monoclinic ordered ZnGe0.5Si0.5N2 in No. 4 was studied in a fit to the RPA's screening (on r2SCAN's bands), where its inverse range of the screening equals 1.43 Å⁻¹. rhombohedral Cd1 I1 in No. 160 was studied in a fit to the RPA's screening (on r2SCAN's bands), where its inverse range of the screening equals 1.14 Å⁻¹. rhombohedral O5 Sc2 Zn2 in No. 160 was studied in a fit to the RPA's screening (on r2SCAN's bands), where its inverse range of the screening equals 1.42 Å⁻¹. SrAlH5 in P212121 was studied in a fit to the RPA's screening (on r2SCAN's bands), where its inverse range of the screening equals 1.24 Å⁻¹. Within a fit to the RPA's screening (on r2SCAN's bands), orthorhombic As2 Be1 Si1 in No. 26 is found to have an inverse range of the screening of 1.24 Å⁻¹. cubic BaSnO3 in Pm-3m was studied in a fit to the RPA's screening (on r2SCAN's bands), where its inverse range of the screening equals 1.43 Å⁻¹. Within a fit to the RPA's screening (on r2SCAN's bands), rhombohedral Be1 S1 Si2 in No. 160 is found to have an inverse range of the screening of 1.24 Å⁻¹. trigonal As1 B1 Be2 S1 Se1 in No. 156 was studied in a fit to the RPA's screening (on r2SCAN's bands), where its inverse range of the screening equals 1.31 Å⁻¹. Within a fit to the RPA's screening (on r2SCAN's bands), triclinic Al1 O4 V1 in No. 2 is found to have an inverse range of the screening of 1.37 Å⁻¹. Within a fit to the RPA's screening (on r2SCAN's bands), rhombohedral B1 Ir1 O3 in No. 167 is found to have an inverse range of the screening of 1.51 Å⁻¹. Within a fit to the RPA's screening (on r2SCAN's bands), K2TaNbO6 in R3m is found to have an inverse range of the screening of 1.41 Å⁻¹. Within a fit to the RPA's screening (on r2SCAN's bands), monoclinic F2 Nb1 O2 Tl1 in No. 7 is found to have an inverse range of the screening of 1.30 Å⁻¹. Within a fit to the RPA's screening (on r2SCAN's bands), half-Heusler ZrRuTe is found to have an inverse range of the screening of 1.42 Å⁻¹. Within a fit to the RPA's screening (on r2SCAN's bands), inverse spinel MgGa2O4 in No. 91 is found to have an inverse range of the screening of 1.45 Å⁻¹. monoclinic ordered Ge0.5Si0.5As in No. 8 was studied in a fit to the RPA's screening (on r2SCAN's bands), where its inverse range of the screening equals 1.18 Å⁻¹. Within a fit to the RPA's screening (on r2SCAN's bands), rhombohedral perovskite HgTiO3 in No. 167 is found to have an inverse range of the screening of 1.47 Å⁻¹. Within a fit to the RPA's screening (on r2SCAN's bands), trigonal Ca2 Pb1 S3 in No. 164 is found to have an inverse range of the screening of 1.25 Å⁻¹. monoclinic Ag1 Al3 O12 Si3 Tl2 in No. 9 was studied in a fit to the RPA's screening (on r2SCAN's bands), where its inverse range of the screening equals 1.24 Å⁻¹. Within a fit to the RPA's screening (on r2SCAN's bands), V2O5 in Cc is found to have an inverse range of the screening of 1.29 Å⁻¹. orthorhombic Bi1 Nb1 O8 Se2 in No. 39 was studied in a fit to the RPA's screening (on r2SCAN's bands), where its inverse range of the screening equals 1.35 Å⁻¹. perovskite CaSnO3 was studied in a fit to the RPA's screening (on r2SCAN's bands), where its inverse range of the screening equals 1.44 Å⁻¹. trigonal As2 Hg1 Mo1 Se2 in No. 156 was studied in a fit to the RPA's screening (on r2SCAN's bands), where its inverse range of the screening equals 1.26 Å⁻¹. GeSi5 in Pmma was studied in a fit to the RPA's screening (on r2SCAN's bands), where its inverse range of the screening equals 1.22 Å⁻¹. Within a fit to the RPA's screening (on r2SCAN's bands), trigonal Al2 O13 Si2 Ti3 in No. 157 is found to have an inverse range of the screening of 1.39 Å⁻¹. Within a fit to the RPA's screening (on r2SCAN's bands), orthorhombic Cs2 Sn1 Te4 in No. 62 is found to have an inverse range of the screening of 1.08 Å⁻¹. Cd2ZnSe2S in Cmc21 was studied in a fit to the RPA's screening (on r2SCAN's bands), where its inverse range of the screening equals 1.21 Å⁻¹. Within a fit to the RPA's screening (on r2SCAN's bands), Be10O7N2 in P3m1 is found to have an inverse range of the screening of 1.52 Å⁻¹. Within a fit to the RPA's screening (on r2SCAN's bands), trigonal O9 Ta2 Zn4 in No. 165 is found to have an inverse range of the screening of 1.44 Å⁻¹. Within a fit to the RPA's screening (on r2SCAN's bands), tetragonal Al2 Be1 N4 Si1 in No. 82 is found to have an inverse range of the screening of 1.44 Å⁻¹. Within a fit to the RPA's screening (on r2SCAN's bands), tetragonal Cs2 O4 Ti1 Zn1 in No. 82 is found to have an inverse range of the screening of 1.32 Å⁻¹. Within a fit to the RPA's screening (on r2SCAN's bands), orthorhombic Ba1 Si1 Sr1 in No. 62 is found to have an inverse range of the screening of 1.12 Å⁻¹. hexagonal As1 Ga3 S3 in No. 186 was studied in a fit to the RPA's screening (on r2SCAN's bands), where its inverse range of the screening equals 1.23 Å⁻¹.